Within HISS, the (101) intermetallic Nb₂Pt surface [I4/mcm] (10.0 Å thick) (remark: doubtful: it includes the strain energy of another functional's geometry) is found to have a surface energy of 2.75 J/m².
Within HSE06+D3(BJ), a 2D sheet of NbMoS₃Se [Pm] (1-layer slab) is found to have a calculated band-gap energy of 0.00 eV.
Cr4InAlC2 [P-6m2] was studied in r2SCAN (remark: doubtful: it includes the strain energy of another functional's geometry), where its formation energy equals 0.06 eV per atom.
intermetallic HfCoNiIn [F4̄3m] was studied in PBEsol, where its Debye temperature from elastic constants equals 318.2 K.